Computed values

With PBEsol, we obtain for tin hafnium oxide (SnHfO₃) (R3m) ((0001) plane strained biaxially by -3%) a softest optical mode frequency at q = 0 (negative if unstable) of 129.5 1/cm, an average ε_∞ of 5.918, a zero-frequency electronic refractive index (directional average) of 2.433 and a signed birefringence (n_ε − n_ω) of -0.061.
With PBEsol, we obtain for Mg2La3Ag (P4/mmm) a softest optical mode frequency at q = 0 (negative if unstable) of 57.41 1/cm, a phonon resistivity ρ_ph perpendicular to c at room temperature of 76.50 μΩ-cm, a c-axis electron-phonon resistivity at room temperature of 92.32 μΩ-cm, an electron-phonon coupling strength λ of 0.701 and an electronic mean free path at room temperature of 2.495 nm.